Calculated properties

| compound | system | functional | remark | binding energy (positive if bound) relative to interstitial H 4.3 Å into the β-Ga2O3 (Fermi level at the VBM of β-Ga2O3) [eV] | binding energy (positive if bound) relative to interstitial H 4.3 Å into the β-Ga2O3 (Fermi level at mid-gap of β-Ga2O3) [eV] |
|---|---|---|---|---|---|
| an O vacancy with added H near the interface of amorphous Al2O3 on β-Ga2O3(-201) | 6.0 Å into the β-Ga2O3 from interface 1 | r2SCAN | one site in one model; the passivant doesn't stay bonded at the defect; its depth differs with its charge; not checked against measurements | -0.34 | -0.34 |